compound  space group  theory  remark  result
ordered CdTe<sub>0.25</sub>Se<sub>0.75</sub> (210)  P-43m, #215  r2SCAN+rVV10  -  surface energy σ 0.64 J m⁻²
LaAuO<sub>3</sub> (11-1)  P2<sub>1</sub>/c, #14  r²SCAN  -  surface energy σ 0.71 J m⁻²
LuPdSn  P-62m, #189  GGA-PBEsol  -  B<sub>0</sub> 109 GPa
Zn<sub>2</sub>Al<sub>2</sub>S<sub>5</sub>  P2<sub>1</sub>, #4  Boltzmann equation in r2SCAN  -  ratio of coherence conductivity κ<sub>c</sub> to total lattice thermal conductivity κ<sub>L</sub> at 300 K (BTE with the r2SCAN functional) 1.46 %; lattice thermal conductivity anisotropy ratio κ<sub>max</sub>/κ<sub>min</sub> at 300 K (BTE, r2SCAN) 1.38; lattice thermal conductivity along the least conductive direction at 300 K (BTE, r2SCAN) 7.60 W/(m·K); average relative linewidth ⟨Γ/ω⟩ at 300 K from the r2SCAN phonon Boltzmann equation 1.13 %; r2SCAN BTE lattice thermal conductivity at 300 K, averaged over x, y and z 8.85 W/(m·K); mean phonon thermal conductivity κ<sub>ph</sub> at 300 K and 20 nm grain size calculated with the r2SCAN functional 1.56 W/(m·K)
Ho<sub>2</sub>CdTe<sub>4</sub>  Fd-3m, #227  HSE06  4f levels left out  calculated smallest direct gap 0.64 eV
V<sub>3</sub>MoO<sub>6</sub>  R3, #146  Meep, on r2SCAN+U with the gap of HSE06  -  WGP ER (λ = 248 nm) 17.3 dB; transmittance of the wire-grid polariser at a wavelength of 248 nm 57 %
calcium gallogermanate  C2, #5  r2SCAN, from the elastic constants  -  v<sub>L</sub> (polycrystal) 6.18 km/s; transverse elastic wave velocity v<sub>t</sub> of the polycrystalline material 3.07 km/s; elastic Debye temperature 440 K
HoPt<sub>4</sub>B (10-12)  P6/mmm, #191  r²SCAN  -  surface energy σ 1.65 J m⁻²